Calculated properties

TaScS4 (C2, monoclinic) by r2SCAN => ion-clamped dielectric constant 7.95, frequency of the lowest-lying optical mode 85 cm^-1, highest zone-centre vibrational frequency including the LO shift 386 cm^-1, maximum refractive index n over all polarization directions 3.11, maximum principal value of the scandium Born effective charge tensor 5.67 e
plumbous iodide (P2_1/c, monoclinic) by r2SCAN => ion-clamped dielectric constant 6.69; vs lab value: PbI2 (2H, P-3m1): electronic permittivity 5.9 (along c)